First-principles data

(001)-oriented SnF₄ surface, top Sn atom (originally bonded to 6 F) carrying 3 I (the surface has 3 F fewer), 1.65 nm² cell by r2SCAN+rVV10 (remark: a state may be metastable) → Bader charge of the Sn atom 1.71 e, total Bader charge of the ligands -0.52 e, outward displacement of the Sn atom 1.80 Å, length of the Sn atom's shortest bond to the surface 2.07 Å, number of the Sn atom's remaining bonds to the surface 2
ordered ZnSe₀.₂₅S₀.₇₅ [P4̄3m], Sn on the Se site (Sn(Se)), an ordered alloy by r²SCAN → Bader charge of the Sn atom (defect charge +4) 1.06 e, Bader charge of the Sn atom (defect charge +1) 0.06 e, Bader charge of the Sn atom (defect charge 0) -0.13 e, Bader charge of the Sn atom (defect charge -1) -0.27 e, Bader charge of the Sn atom (defect charge -2) -0.35 e